{"formula": "W/o-Hf0.5Zr0.5O2/W stack in short circuit ((001)-oriented Pca2_1 film, (110)-oriented metal)", "case": "8 cation planes thick, ordered alloy, bcc W strained to fit the film, single domain, polarization counted from cubic fluorite, with Ge in place of all the outermost cations at its top interface, polarized toward the top interface", "xc": "r2SCAN+rVV10", "remark": "not checked against measurements; an interface reacted", "out-of-plane internal field E_int in the film (positive if parallel to the polarization) [MV/cm]": -0.7}
{"formula": "Ru/o-ZrO2/Ru stack in short circuit ((111)-oriented Pca2_1 film, (0001)-oriented metal)", "case": "6 cation planes thick, hcp Ru strained to fit the film, abrupt single-domain model, polarization counted from cubic fluorite, with 1/2 N added for each outermost cation at its top interface, polarized toward the top interface", "xc": "RPBE on r2SCAN+rVV10 geometries", "remark": "not checked against measurements", "out-of-plane internal field E_int in the film (positive if parallel to the polarization) [MV/cm]": 2.1}
{"formula": "(0001)-oriented wurtzite Al0.67Sc0.33N between shorted (111)-oriented platinum electrodes", "case": "N = 8 cation planes, ordered alloy, minority cation in zigzag chains, fcc Pt strained to the film, abrupt monodomain model, Hf in all outermost cation sites at the top interface, polarization directed toward the bottom interface", "xc": "LDA on r2SCAN+rVV10 geometries", "remark": "not checked against measurements", "out-of-plane internal field E_int in the film (positive if parallel to the polarization) [MV/cm]": -2.9}
{"formula": "shorted capacitor of polar (Pca21) ZrO2 (001) on Ti-ended TiN(111) and under Mo(110)", "case": "8 cation planes thick, rock-salt TiN and bcc Mo strained to fit the film, abrupt single-domain model, polarization counted from cubic fluorite, polarized away from the top interface", "xc": "PBEsol on r2SCAN+rVV10 geometries", "remark": "not checked against measurements; a band edge is near the Fermi level in r2SCAN+rVV10, so carriers may spill into the film", "out-of-plane internal field E_int in the film (positive if parallel to the polarization) [MV/cm]": -5.2}